Calculated properties

Within PBE, C incorporated on the As sublattice (C_As) (site 2 of 6) in InAl3Ga2As6 (space group P3m1) (4.17% C) (remark: doubtful: the moment doesn't fit the electron count, so bands are partly filled on this k-mesh) is found to have a net spin moment of the cell of 0.545 μB and a largest spin moment on one atom of 0.107 μB.
Within SCAN, Bi incorporated on the Te sublattice (Bi_Te) in In2Ga2Se3Te (space group P3m1) (1 in 4) (remark: doubtful) is found to have a net spin moment of the cell of 0.266 μB and a largest spin moment on one atom of 0.039 μB.
Within PBE, a neutral Zn vacancy defect (v_Zn) (site 1 of 2) in Mg3CdZn2O6 (space group Cm) (36-atom cell) is found to have a net spin moment of the cell of 1.999 μB and a largest spin moment on one atom of 0.321 μB.
Within rev-vdW-DF2, Re substituting for Mo in 2H-MoSe2 (space group P63/mmc) (1 in 8) (remark: doubtful) is found to have a net spin moment of the cell of 0.249 μB and a largest spin moment on one atom of 0.093 μB.
Within PBE, a neutral Al vacancy defect (v_Al) in Ga5AlAs6 (space group R3) (48-atom cell) (remark: doubtful) is found to have a net spin moment of the cell of 0.469 μB and a largest spin moment on one atom of 0.042 μB.
Within WC, Cu incorporated on the Zn sublattice (Cu_Zn) in ZnCd3O4 (space group P-43m) (1 in 4) (remark: doubtful: the run may have ended in a false, metastable or unconverged electronic or spin state) is found to have a net spin moment of the cell of 0.000 μB and a largest spin moment on one atom of 0.000 μB.
Within r2SCAN, Cd incorporated on the Mn sublattice (Cd_Mn) (site 1 of 2) in alpha-manganomanganic oxide (1 in 12) (remark: not the ground state) is found to have a net spin moment of the cell of 47 μB and a largest spin moment on one atom of 4.435 μB.
Within PBE, Ge incorporated on the P sublattice (Ge_P) in Al2NP (space group Cm) (under -2.25% of biaxial strain in the (10-10) plane (on the ordered crystal's own axes), 1 in 8) (remark: doubtful) is found to have a net spin moment of the cell of 0.480 μB and a largest spin moment on one atom of 0.060 μB.
Within LDA, a neutral Zr vacancy defect (v_Zr) (4-fold site) in HfZr2TiO8 (space group I-4) (24-atom cell) is found to have a net spin moment of the cell of 4 μB and a largest spin moment on one atom of 0.295 μB.
N incorporated on the C sublattice (N_C) (site 2 of 3) in 6H-carborundum (4.17% N) was studied in PBE (remark: doubtful), where its net spin moment of the cell equals 0.132 μB and its largest spin moment on one atom equals 0.006 μB.
Within PBE, a neutral N vacancy defect (v_N) (next to 3 Al and 1 In) in In2AlN3 (space group P3m1) (24-atom cell) (remark: doubtful) is found to have a net spin moment of the cell of 0.002 μB and a largest spin moment on one atom of 0.000 μB.
A neutral Al vacancy defect (v_Al) (site 2 of 2) in InAlN2 (space group P3m1) (32-atom cell) was studied in PBE (remark: doubtful: the moment doesn't fit the electron count, so bands are partly filled on this k-mesh), where its net spin moment of the cell equals 2.439 μB and its largest spin moment on one atom equals 0.444 μB.
V substituting for Hf in HfSnO4 (space group I41/amd) (1 in 4) was studied in PBE, where its net spin moment of the cell equals 1 μB and its largest spin moment on one atom equals 0.770 μB.
Within LAK, a neutral Sc vacancy defect (v_Sc) (site 3 of 3) in Sc3InAlN5 (space group Imm2) (30-atom cell) (remark: doubtful: the moment doesn't fit the electron count, so bands are partly filled on this k-mesh) is found to have a net spin moment of the cell of 1.144 μB and a largest spin moment on one atom of 0.310 μB.
A neutral Si vacancy defect (v_Si) in PbSi4C5 (space group I-4) (30-atom cell) was studied in LDA, where its net spin moment of the cell equals 2 μB and its largest spin moment on one atom equals 0.633 μB.
Within PBEsol+D3, a neutral In vacancy defect (v_In) in InAlPAs (space group R3m) (28-atom cell) (remark: doubtful: the moment doesn't fit the electron count, so bands are partly filled on this k-mesh) is found to have a net spin moment of the cell of 0.809 μB and a largest spin moment on one atom of 0.175 μB.
Within PBEsol, W incorporated on the Ta sublattice (W_Ta) in Li2TaNbO6 (space group R-3) (1 in 4) (remark: doubtful) is found to have a net spin moment of the cell of 0.231 μB and a largest spin moment on one atom of 0.057 μB.
As incorporated on the Te sublattice (As_Te) (site 3 of 3) in a sheet of Al2TeSe (16.7% As) was studied in PBEsol, where its net spin moment of the cell equals 1 μB and its largest spin moment on one atom equals 0.169 μB.
Sb incorporated on the Te sublattice (Sb_Te) in Mo2Se3Te (space group P3m1) (1 in 4) was studied in HSE06 (remark: doubtful), where its net spin moment of the cell equals 0.499 μB and its largest spin moment on one atom equals 0.059 μB.
Within PBEsol, Sn substituting for Sb in CaMn2Sb2 (space group P-3m1) (1 in 12) (remark: doubtful) is found to have a net spin moment of the cell of 0.131 μB and a largest spin moment on one atom of 4.175 μB.
Within HSE06, W incorporated on the Nb sublattice (W_Nb) in rhombohedral potassium metaniobate (space group R3m) (25% W) (remark: doubtful) is found to have a net spin moment of the cell of 0.500 μB and a largest spin moment on one atom of 0.169 μB.
A neutral Sn-on-I antisite defect (Sn_I) in vacancy-ordered double perovskite dicesium tin hexaiodide (36-atom cell) was studied in PBEsol (remark: doubtful), where its net spin moment of the cell equals 0.009 μB and its largest spin moment on one atom equals 0.001 μB.
Within MS2, a neutral Al vacancy defect (v_Al) in GaAl4P5 (space group I-4) (30-atom cell) is found to have a net spin moment of the cell of 3 μB and a largest spin moment on one atom of 0.231 μB.
Si incorporated on the Sb sublattice (Si_Sb) (site 3 of 4) in a sheet of Sb6SSe4Te4 (16.7% Si) was studied in r2SCAN+D3(BJ)-ATM (remark: doubtful), where its net spin moment of the cell equals 1 μB.
A neutral Mo-on-Te antisite defect (Mo_Te) (next to 3 Mo) in WMoSe2Te2 (space group P3m1) (24-atom cell) was studied in rev-vdW-DF2, where its net spin moment of the cell equals 2.001 μB and its largest spin moment on one atom equals 1.252 μB.
Within optB86b-vdW, Ge incorporated on the P sublattice (Ge_P) (site 2 of 4) in B2Al3P4As (space group R3m) (1 in 16) (remark: doubtful: the moment doesn't fit the electron count, so bands are partly filled on this k-mesh) is found to have a net spin moment of the cell of 0.555 μB and a largest spin moment on one atom of 0.050 μB.
Mo incorporated on the Ti sublattice (Mo_Ti) in cubic Laves phase TiCo2 (1 in 8) was studied in PBEsol (remark: doubtful), where its net spin moment of the cell equals 1.863 μB.
Pb substituting for Bi in K3BiO3 (space group P213) (1 in 4) was studied in PBE+D3(BJ), where its net spin moment of the cell equals 1 μB and its largest spin moment on one atom equals 0.209 μB.
Within optB88-vdW, a neutral O vacancy defect (v_O) (next to 2 Nb) in TaNbO5 (space group Pm) (28-atom cell) (remark: doubtful: the moment doesn't fit the electron count, so bands are partly filled on this k-mesh) is found to have a net spin moment of the cell of 0.666 μB and a largest spin moment on one atom of 0.233 μB.
A neutral Cd vacancy defect (v_Cd) in Mg2CdO3 (space group I4/mmm) (30-atom cell) was studied in LDA (remark: doubtful: the moment doesn't fit the electron count, so bands are partly filled on this k-mesh), where its net spin moment of the cell equals 0.963 μB and its largest spin moment on one atom equals 0.114 μB.
Within PBEsol, Si substituting for As in K3As (space group P63/mmc) (1 in 6) (remark: doubtful: the moment doesn't fit the electron count, so bands are partly filled on this k-mesh) is found to have a net spin moment of the cell of 1.25 μB and a largest spin moment on one atom of 0.226 μB.
Sb substituting for S in MnS (space group R-3m) (1 in 14) was studied in LDA (remark: doubtful: the moment doesn't fit the electron count, so bands are partly filled on this k-mesh), where its net spin moment of the cell equals 0.687 μB and its largest spin moment on one atom equals 3.726 μB.